| Compound | Space group | Case | Method | Remark | Result |
|---|---|---|---|---|---|
| orthorhombic antimony(III) sulfide | - | Al_{Sb} defect, 4c site, 5 S neighbors at an average distance of 2.70 Å, Δμ_Al = 0 eV and Δμ_Sb = 0 eV relative to the pure elements | r²SCAN+rVV10 with HSE06 band edges | a lower state may be missing; not checked against measurements | formation energy with Fermi level at valence band top (charge 0) -1.73 eV; formation energy with Fermi level at valence band top (charge -1) -0.01 eV; formation energy with Fermi level at valence band top (charge -2) 1.33 eV; formation energy with Fermi level in mid gap -1.73 eV |
| rhombohedral Sb2Te3 | R-3m | K on Sb's site, in the growth that favours it most, with chemical potentials relative to the elements of -2.08 eV for K and -0.27 eV for Sb | r²SCAN+rVV10 with HSE06 band edges + a hydrogenic model with r²SCAN's band mass | an unsure finite-size correction; not checked against measurements | formation energy with Fermi level at valence band top (charge 0) 0.66 eV; formation energy with Fermi level at valence band top (charge -1) 0.66 eV |
| Y3Al5O12 garnet | - | Fe_{Y} defect, growth conditions chosen to minimise the dopant's formation energy, chemical potentials of -2.59 eV (Fe) and -8.43 eV (Y) referenced to the elements | r²SCAN with HSE06 band edges | not checked against measurements | formation energy with Fermi level at valence band top (charge +1) 0.41 eV; formation energy with Fermi level at valence band top (charge 0) 1.37 eV; formation energy with Fermi level at valence band top (charge -1) 4.82 eV; formation energy with Fermi level at valence band top (charge -2) 10.78 eV; formation energy with Fermi level in mid gap 1.37 eV |
| orthorhombic magnesium zinc oxide (MgZnO2) | Pmc21 | Cu_{i} defect, ordered alloy, at the chemical-potential limit that minimizes the defect formation energy, μ_Cu = 0 eV referenced to the element | r²SCAN with HSE06 band edges | a lower state may be missing; the defect may not keep this charge in a larger cell; an unsure finite-size correction; not checked against measurements | formation energy with Fermi level at valence band top (charge +3) -0.59 eV |
| Al7BN8 | Cm | Cd on B's site, an ordered alloy, in the growth that favours it most, with chemical potentials relative to the elements of 0 eV for Cd and -1.72 eV for B | r²SCAN with HSE06 band edges | the host itself is unstable; the chemical potentials are unsure; not converged with the cell's size; the defect may not keep this charge in a larger cell; not checked against measurements | formation energy with Fermi level at valence band top (charge +1) 2.13 eV |
| cubic magnesium zinc selenide (MgZn3Se4) | P-43m | P_{Se} defect, ordered alloy, under the most favorable growth conditions for the defect, Δμ_P = -0.4 eV and Δμ_Se = -1.5 eV relative to the elemental phases | r²SCAN with HSE06 band edges | the defect may not keep this charge in a larger cell; an unsure finite-size correction; not checked against measurements | formation energy with Fermi level at valence band top (charge +4) 1.91 eV |
| cubic gallium aluminum phosphide (Ga3AlP4) | P-43m | Si_{Ga} defect, ordered alloy, under the most favorable growth conditions for the defect, Δμ_Si = 0 eV and Δμ_Ga = -0.69 eV relative to the elemental phases | r²SCAN with HSE06 band edges + a hydrogenic model with r²SCAN's band mass | not checked against measurements | formation energy with Fermi level at valence band top (charge 0) 1.27 eV |
| t-hafnium dioxide | - | Co_{i} defect, growth conditions chosen to minimise the dopant's formation energy, Co chemical potential 0 eV referenced to the element | r²SCAN with HSE06 band edges | a lower state may be missing; not checked against measurements | formation energy with Fermi level at valence band top (charge 0) 4.73 eV; formation energy with Fermi level at valence band top (charge -2) 15.28 eV; formation energy with Fermi level at valence band top (charge -3) 20.19 eV; formation energy with Fermi level in mid gap 2.93 eV |
| cubic indium aluminum arsenide (In3AlAs4) | P-43m | Au_{i} defect, ordered alloy, at the chemical-potential limit that minimizes the defect formation energy, μ_Au = 0 eV referenced to the element | r²SCAN+rVV10 with HSE06 band edges + a hydrogenic model with r²SCAN's band mass | a lower state may be missing; not checked against measurements | formation energy with Fermi level at valence band top (charge 0) 2.04 eV |
| wurtzite zinc(II) oxide | P63mc | B_{O} defect, growth conditions chosen to minimise the dopant's formation energy, chemical potentials of -1.73 eV (B) and -3.28 eV (O) referenced to the elements | r²SCAN with HSE06 band edges | an unsure finite-size correction; not checked against measurements | formation energy with Fermi level at valence band top (charge +5) -3.70 eV; formation energy with Fermi level at valence band top (charge +4) -2.76 eV; formation energy with Fermi level in mid gap 1.15 eV |
| w-aluminium nitride | - | K_{Al} defect, using elemental reference phases for the atomic chemical potentials | HSE | not checked against measurements | formation energy with Fermi level at valence band top (charge -2) 13.67 eV |
| 3C-gallium(III) phosphide | - | Pd_{i} defect, growth conditions chosen to minimise the dopant's formation energy, Pd chemical potential -0.68 eV referenced to the element | r²SCAN with HSE06 band edges | a lower state may be missing; the defect may not keep this charge in a larger cell; not checked against measurements | formation energy with Fermi level at valence band top (charge +2) 2.25 eV |